| crystal | symmetry | system | functional | result |
|---|---|---|---|---|
| filled beta-Mn-type Mo3Ni2N | - | neutral Mo vacancy, 24 atoms/cell | r2SCAN+rVV10 | density of states N(E) averaged over approximately E_F ± 0.4 eV 0.757 states/eV per atom |
| intermetallic FeIr7 | I4/mmm | Ru dopant on a Fe site, 1/4 substitution | r2SCAN | density of states N(E) averaged over approximately E_F ± 0.4 eV 0.817 states/eV per atom; spin polarization near the Fermi level 1.13 %; largest local spin magnetic moment μ_spin 3.330 μ_B |
| ordered Sc0.375In0.25Al0.375N | P3m1 | neutral In vacancy (site 2 of 2), 48 atoms/cell | r2SCAN | average outward movement of the atoms coordinating the defect site 0.174 Å; largest atomic shift in the host crystal 0.211 Å |
| Co4NiVS8 | R3m | neutral Ni-on-S antisite (next to 4 Co), 28-atom cell | PBEsol+DMFT | largest screened d-shell local moment in the paramagnetic phase 1.331 μ_B; largest instantaneous d-electron local moment 1.796 μ_B |